We ran DFT (r2SCAN) on the Sc-Mg pair (ScZr–MgZr) in monoclinic ZrO2 (space group #14) (ground-state configuration in each charge state) (remark: not checked against measurements) and found that its relaxation volume (charge -1, Fermi level at the valence band top) is 0.2 Å³, its relaxation volume (charge -1, Fermi level at the conduction band bottom) is 0.1 Å³, its slope of the formation energy with tensile biaxial strain in the (001) plane (charge -1, Fermi level at the valence band top) is 13 meV/% and its slope of the formation energy with tensile strain under uniaxial stress along [100] (charge -1, Fermi level at the valence band top) is -68 meV/%.